First-principles data

(001)-oriented Al<sub>9</sub>Ir<sub>2</sub> surface [P2<sub>1</sub>/c], t<sub>film</sub> = 4.4 Å
functional: PET-MAD-S 1.6 (machine-learned potential)
surface energy: 1.7 J/m2

(100)-oriented zircon-type BO<sub>4</sub>Ta surface, t<sub>film</sub> = 9.3 Å
functional: PBEsol
surface energy: 1.3 J/m2

(11-20)-oriented BiBrHgZn surface [P3m1], t<sub>film</sub> = 9.4 Å
functional: PBE+D3(BJ)
remark: doubtful: it includes the strain energy of another functional's geometry
surface energy: 0.2 J/m2

(010)-oriented AlAs<sub>3</sub>Ga<sub>3</sub>Sb surface [Cm], t<sub>film</sub> = 10.2 Å
functional: PBEsol
surface energy: 0.7 J/m2